First-principles data

Q: What does GGA-PBEsol give for 2H-SiGe?
A: The average volume per atom is 21.4 Å3/atom.